First-principles data

| Compound | System | Functional | Remark | (d_1,2 − d_bulk)/d_bulk for cation planes numbered from the surface (mean over both sides of the slab) [%] | (d_2,3 − d_bulk)/d_bulk for cation planes numbered from the surface (mean over both sides of the slab) [%] | (d_3,4 − d_bulk)/d_bulk for cation planes numbered from the surface (mean over both sides of the slab) [%] |
|---|---|---|---|---|---|---|
| a free-standing (112) film of 6 cation layers cut from tetragonal (P42/nmc) ZrO2 | indexed on a 3.6 × 3.6 × 5.2 Å cell, bare, held to its symmetry | r²SCAN+rVV10 | this method missed its lab check; keeps its phase only while its symmetry is held | -24.0 | 15.2 | -12.1 |